DFT results

compound & symmetry & method & electron-phonon resistivity at 300 K [uOhm cm] \\
\hline
hexagonal LuRh$_{3}$B$_{2}$ & #191 & GGA-PBEsol & 30.9 \\